compound, system, theory, remark, result
"InP(100)-(2×2), ending in P dimers with one H each", "etch step *In + *PH + HF(g) + HF(g) → *In-F + *PH-H + HF(g) (HF splitting its H-F bond over In and PH, with a second HF as the proton's relay), cell area 1.39 nm²", rev-vdW-DF2//r2SCAN+rVV10, not checked against measurements, "co-adsorption energy of both molecules before reaction (negative if bound) -0.93 eV; reaction energy (from the separated reactants to the separated products) -0.52 eV; reaction energy (from the separated reactants to the adsorbed products, before desorption) -1.01 eV; desorption energy of the gaseous product 0.49 eV"
H-terminated Si₀.₅Ge₀.₅(100)-(2×1) surface with one H per dimer atom, "etch step (*Ge)2Ge(OH)2 + H2O(g) + H2O(g) → (*Ge)Ge(OH)3 + *GeH + H2O(g) (H2O breaking the Ge-Ge back bond, with a second H2O as the proton's relay; once the site has reacted with 1 H2O), cell area 1.22 nm²", RPBE//r2SCAN+rVV10, not checked against measurements; one random arrangement of the alloy, "co-adsorption energy of both molecules before reaction (negative if bound) -0.41 eV; reaction energy (from the separated reactants to the separated products) 0.64 eV; reaction energy (from the separated reactants to the separated products, at the best site found) 0.61 eV; reaction energy (from the separated reactants to the adsorbed products, before desorption) 0.61 eV; desorption energy of the gaseous product 0.04 eV"